Simulation summary

* Mo (space group Im-3m), cleavage fracture on a (100) plane decorated with Li_Mo substitutional defects, 2.52 Li atoms/nm² (1 per 4 primitive surface cells), charge-neutral supercell, cleaved between atomic layers 1.58 Å apart: RPBE on rescaled r2SCAN geometries (remark: not checked against measurements; may be of another magnetic state) change in the work of rigid separation from the pure host value, per lithium atom -2.40 eV, maximum traction under rigid separation (estimated at the r2SCAN peak-traction opening) 33.0 GPa, relative shift of the maximum traction from the pure-crystal value, estimated at the opening of maximum traction in r2SCAN -11.0 %